{"compound": "SrMg4AgZn2", "space_group": "R-3m", "system": "neutral Mg interstitial, 32-atom cell", "method": "SOGGA", "density of states N(E) averaged over approximately EF ± 0.4 eV [states/eV per atom]": 0.424}
{"compound": "TaW5Mo3", "space_group": "P-1", "system": "Nb_Ta, substituted fraction x = 1/4", "method": "DFT (PBEsol)", "density of states N(E) averaged over approximately EF ± 0.4 eV [states/eV per atom]": 0.458}
{"compound": "MoSi7C8", "space_group": "I-4m2", "system": "Sb_Si (site 1 of 2), substituted fraction x = 1/14", "method": "r2SCAN meta-GGA", "density of states N(E) averaged over approximately EF ± 0.4 eV [states/eV per atom]": 0.168, "spin polarization near the Fermi level [%]": -3.79, "total magnetization of the cell [μ_B]": 4.101, "largest local spin magnetic moment μ_spin [μ_B]": 1.118}
{"compound": "YAu4Zn3", "space_group": "R-3m", "system": "Sc_Y, substituted fraction x = 1/4", "method": "OFR2", "density of states N(E) averaged over approximately EF ± 0.4 eV [states/eV per atom]": 0.368}
{"compound": "LaZr4Se8", "space_group": "R-3m", "system": "Br substituting for Se (3-fold site), 1 in 16", "method": "vdW-DF-cx", "density of states N(E) averaged over approximately EF ± 0.4 eV [states/eV per atom]": 0.499}
{"compound": "Y2CuNi3Ge4", "space_group": "P-4m2", "method": "r2SCAN+rVV10", "density of states N(E) averaged over approximately EF ± 0.4 eV [states/eV per atom]": 0.419}
{"compound": "AlB2-type TiB2", "system": "Br_B, substituted fraction x = 1/16", "method": "WC", "density of states N(E) averaged over approximately EF ± 0.4 eV [states/eV per atom]": 0.379}
{"compound": "Y2HfIr3", "space_group": "P4/mmm", "system": "Hf_Y^×, 24-atom host supercell", "method": "HSE06 hybrid DFT", "density of states N(E) averaged over approximately EF ± 0.4 eV [states/eV per atom]": 0.392}
{"compound": "L12 TiPd3", "method": "HSE06 hybrid DFT", "density of states N(E) averaged over approximately EF ± 0.4 eV [states/eV per atom]": 0.510}
{"compound": "BaHf3N4", "space_group": "P6_3/mmc", "system": "C_N (3-fold site), substituted fraction x = 1/24", "method": "HSE06 hybrid DFT", "density of states N(E) averaged over approximately EF ± 0.4 eV [states/eV per atom]": 0.220}
{"compound": "SnPtS3Te", "space_group": "P3m1", "system": "P_S (site 2 of 3), substituted fraction x = 1/12", "method": "mBEEF", "density of states N(E) averaged over approximately EF ± 0.4 eV [states/eV per atom]": 0.293}
{"compound": "Y6AuSe5", "space_group": "C2/m", "system": "P_Se (site 3 of 3), with 20% phosphorus", "method": "LDA+SOC", "density of states N(E) averaged over approximately EF ± 0.4 eV [states/eV per atom]": 0.430}